Calculated properties

Within rMS-RPBEl, a neutral Rh vacancy in ScRhIn5 (P4/mmm) (28-atom cell, from the pure elements) (remark: doubtful: it includes the strain energy of another functional's geometry) is found to have a defect formation energy of 1.6 eV.
Within HISS, a (100) surface slab of Zn2BeTe3 (approximately 8 Å thick, {110} in cubic notation, with selenium replacing the outermost tellurium) is found to have a computed smallest direct gap of 3.034 eV.
Within r²SCAN, a (100)-oriented surface of orthorhombic PdNb2 (Fmmm) (5.4 Å slab) is found to have a WF of 3.8 eV.
The (100) surface of PdAu3In2 (C2/m) (17.8 Å film) was studied in BEEF-vdW (remark: doubtful: it includes the strain energy of another functional's geometry), where its E_surf equals 0.7 J/m².
Within PET-OMAD-S (machine-learned potential), a neutral Ag-site vacancy (V(Ag)) in tetragonal Ag2BaBSe4 (I-42m) (pure-element reservoirs, 32-atom supercell) is found to have a defect formation energy of 0.6 eV.
Within r²SCAN+rVV10+SOC, orthorhombic Ru6WTa5 (Immm) (remark: doubtful: it includes the strain energy of another functional's geometry) is found to have a heat of formation of -0.4 eV/atom.
Within HSE, a neutral As-site vacancy (V(As)) (site 2 of 2) in monoclinic ordered NbAs0.5P0.5 (C2) (pure-element reservoirs, 36-atom supercell) (remark: doubtful: it includes the strain energy of another functional's geometry) is found to have a defect formation energy of 4.3 eV.
A neutral Cu-on-As antisite (site 2 of 3) in Sr2Cu6As5 (I4/mmm) (26-atom cell) was studied in HSEsol, where its D(E) averaged from about 0.4 eV below to about 0.4 eV above EF equals 0.200 states/eV per atom.
A (100)-oriented surface of tetragonal InPd2Ti2 (P4/mbm) (14.7 Å slab) was studied in HSE (remark: doubtful: it includes the strain energy of another functional's geometry), where its E_surf equals 1.9 J/m².
Within r²SCAN+D3(BJ), a neutral Cd-site vacancy (V(Cd)) in trigonal Zn5CdSeTe5 (P3m1) (pure-element reservoirs, 48-atom supercell) is found to have a defect formation energy of 3.1 eV.
A Zr-for-Ti substitution (Zr(Ti)) in cubic AlCu2Ti (Fm-3m) (sublattice concentration 1/8) was studied in r²SCAN, where its unit cell dimension a equals 6.011 angstrom, its average nearest-neighbor distance at the 8-coordinate dopant site equals 2.685 angstrom and its relative change in volume per atom equals 1.503 %.
The (010) surface of Pd2Se3 (Pbcn) (13.0 Å film) was studied in r²SCAN, where its mean nearest-neighbour (NN) spacing equals 2.486 angstrom, its distance between the top and bottom atomic planes of the slab equals 12.43 angstrom and its shortest interatomic distance equals 2.418 angstrom.